Computed values

* hydrogen-terminated silicon (100)-(2×1) with singly capped dimer atoms, modified by adding 0.8 × 10¹⁴ cm⁻² of HCl, recoil ejection of Cl from the surface, kick along the outward normal to the Cl atom, which has 1 Cl-Si bond to the surface and is outermost, 1.18 nm² cell at 0 K: r²SCAN (remark: Bader's method divides the host's own bonds unreliably) mean Bader charge on the bonded Si neighbors before the kick 0.57 e